Formula & Symmetry & System & Theory & Remark & Result \\
\hline
laurionite-type Ba(OH)I & - & point defect Sm$_{Ba}$ & r2SCAN+rVV10 with HSE06 band edges & - & unpaired electrons outside 4f shells (charge +1) 0.00; unpaired electrons outside 4f shells (charge 0) 1; unpaired electrons outside 4f shells (charge -1) 0.00 \\
CsHoCdTe$_{3}$ & Cmcm & point defect Mn$_{Ho}$ & r2SCAN+rVV10 with HSE06 band edges & - & unpaired electrons outside 4f shells (charge 0) 4; unpaired electrons outside 4f shells (charge -1) 5 \\
Ba$_{4}$TiSb$_{4}$ & P4$_{2}$/nmc & point defect Sm$_{Ba}$ & r2SCAN+rVV10 with HSE06 band edges & - & unpaired electrons outside 4f shells (charge +1) 0.00; unpaired electrons outside 4f shells (charge 0) 1 \\
HfOS & P2$_{1}$3 & point defect Dy$_{Hf}$ & r2SCAN with HSE06 band edges & further charges may be stable & unpaired electrons outside 4f shells (charge 0) 1; unpaired electrons outside 4f shells (charge -1) 0.00 \\
Ba$_{2}$CaPd$_{3}$O$_{6}$ & Fmmm & point defect Sm$_{Ca}$ & r2SCAN with HSE06 band edges & further charges may be stable & unpaired electrons outside 4f shells (charge +1) 0.00; unpaired electrons outside 4f shells (charge 0) 1 \\
Mg2B2O5 & P-1 & Pm on Mg's site, site 2i at 0.23 0.21 0.35 & r2SCAN with HSE06 band edges & - & unpaired electrons outside 4f shells (charge +1) 0.00; unpaired electrons outside 4f shells (charge 0) 1; unpaired electrons outside 4f shells (charge -1) 0.00; unpaired electrons outside 4f shells (charge -3) 0.00 \\
Ba$_{2}$TiS$_{4}$ & Pnma & point defect Ho$_{Ba}$, 4c site (0.02, 0.25, 0.17) & r2SCAN+rVV10 with HSE06 band edges & further charges may be stable & unpaired electrons outside 4f shells (charge +1) 0.00; unpaired electrons outside 4f shells (charge 0) 1 \\
Ca$_{5}$MgTe$_{6}$ & C2/m & point defect Nd$_{Ca}$, 4g site at (0, 0.33, 0) & r2SCAN+rVV10 with HSE06 band edges & - & unpaired electrons outside 4f shells (charge +1) 0.00; unpaired electrons outside 4f shells (charge 0) 1 \\
double perovskite Ca$_{3}$WO$_{6}$ & - & point defect Gd$_{Ca}$, 4e Wyckoff site, (x, y, z) = (0.23, 0.06, 0.74) & r2SCAN with HSE06 band edges & further charges may be stable & unpaired electrons outside 4f shells (charge +1) 0.00; unpaired electrons outside 4f shells (charge 0) 1 \\
Na$_{2}$PtSe$_{2}$ & Cmc2$_{1}$ & point defect Dy$_{Na}$, 4a site at (0, 0.06, 0) & r2SCAN with HSE06 band edges & further charges may be stable & unpaired electrons outside 4f shells (charge +2) 0.00; unpaired electrons outside 4f shells (charge +1) 1; unpaired electrons outside 4f shells (charge 0) 0.00 \\
BiZn$_{2}$VO$_{6}$ & P-1 & point defect Tb$_{Bi}$ & r2SCAN with HSE06 band edges & - & unpaired electrons outside 4f shells (charge +1) 1; unpaired electrons outside 4f shells (charge 0) 0.00 \\
ZrSiO4 & I41/amd & Gd on Zr's site & r2SCAN with HSE06 band edges & further charges may be stable & unpaired electrons outside 4f shells (charge 0) 1; unpaired electrons outside 4f shells (charge -1) 0.00 \\
Sr$_{2}$Al$_{6}$O$_{11}$ & Pnnm & point defect Er$_{Sr}$, 4g site at (0.04, 0.15, 0) & r2SCAN with HSE06 band edges & further charges may be stable & unpaired electrons outside 4f shells (charge +1) 0.00; unpaired electrons outside 4f shells (charge 0) 1 \\
Cu$_{2}$HgSiS$_{4}$ & Pmn2$_{1}$ & point defect Dy$_{Hg}$ & r2SCAN with HSE06 band edges & further charges may be stable & unpaired electrons outside 4f shells (charge +1) 0.00; unpaired electrons outside 4f shells (charge 0) 1 \\
Sr$_{4}$AlNbO$_{8}$ & P2$_{1}$/c & point defect Pr$_{Sr}$, 4e Wyckoff site, (x, y, z) = (0.21, 0.22, 0.55) & r2SCAN with HSE06 band edges & further charges may be stable & unpaired electrons outside 4f shells (charge +1) 0.00; unpaired electrons outside 4f shells (charge 0) 1 \\
Y$_{4}$N$_{2}$S$_{3}$ & Pnnm & point defect Er$_{Y}$, 4g site at (0.21, 0.44, 0) & r2SCAN with HSE06 band edges & - & unpaired electrons outside 4f shells (charge +3) 1; unpaired electrons outside 4f shells (charge +2) 0.00; unpaired electrons outside 4f shells (charge 0) 0.00 \\